First-principles data

hexagonal strontium digallide (P6/mmm, No. 191) by PBEsol => θ$_D$^el 293.7 K
orthorhombic NbWMoSi$_6$ (Fmm2, No. 42), (001) biaxial strain, ε = +2.4% by revTPSS => density of states within about 0.2 eV of the Fermi energy 0.300 states/eV per atom
trigonal Ni$_2$CuSn (P3m1, No. 156), (0001) biaxial strain, ε = -4.5% by MACE-MPA-0 (machine-learned potential) => strain-induced change in total energy 52.17 meV per atom, mean in-plane stress (negative in compression) -13.60 GPa
YTaO4 (P4/nbm) by PBEsol => electron effective mass m* 2.82 m₀
monoclinic Ni$_3$Au$_3$Sn$_2$ (Pm, No. 6), biaxially strained by +1% in the (001) plane, cell otherwise fixed by MACE-MPA-0 (machine-learned potential) => strain-induced change in total energy 2.469 meV per atom, mean in-plane stress (negative in compression) 2.382 GPa
trigonal ordered GaTe$_{0.25}$Se$_{0.25}$S$_{0.5}$ (P3m1, No. 156) by rVV10 => Voigt–Reuss–Hill shear modulus 17.96 GPa, polycrystalline Young's modulus (Hill) 45.27 GPa, C11 84.56 GPa, C12 23.30 GPa, C13 13.71 GPa
WO3 (Im-3), +3.6% shear strain between [001] and [110] by PET-OMat-S (machine-learned potential) => strain-induced change in total energy 4.443 meV per atom, stress in shear 2.501 GPa
Pt2Ru2GeSi3 (Pm), under biaxial strain of -3% in the (001) plane by PBEsol => density of states within about 0.2 eV of the Fermi energy 0.091 states/eV per atom, strain-induced change in total energy 26.94 meV per atom, mean in-plane stress (negative in compression) -10.56 GPa
monoclinic Ta$_4$Co$_7$Cu (C2/m, No. 12) by PBE => computed bandgap 0.00 eV
GeSi9 (R3m), -1.5% biaxial strain in the (0001) plane by AM05 => computed smallest direct gap 1.513 eV
Hf2W2NbN5 (Cm), on the lattice of Hf2Ti2NbN5 by PBEsol => density of states within about 0.2 eV of the Fermi energy 0.297 states/eV per atom
zinc-blende ZnS by r²SCAN (remark: doubtful) => electron effective mass m* 0.20 m₀ [expt.: electron mass 0.3 m_e (zincblende, 298 K)]
rhombohedral ordered Cd$_{0.5}$Hg$_{0.5}$S$_{0.5}$Te$_{0.5}$ (R3m, No. 160) by PBE => volume 31.5 Å^3/atom
orthorhombic NiMn (Amm2, No. 38), external pressure of 15 GPa by r²SCAN+rVV10 => magnetization M 0.00 μB per atom
orthorhombic tridymite (SiO2) (C2221), +4.5% uniaxial strain along [010], other dimensions held by HSE06+D3(BJ)-ATM => computed bandgap 7.20 eV [expt.: unstrained SiO2 (amorphous, fused silica): band gap 9.0 eV (298 K)]
tetragonal Fe$_3$PtCo$_2$ (P4/mmm, No. 123) by PBEsol => magnetization M 2.02 μB per atom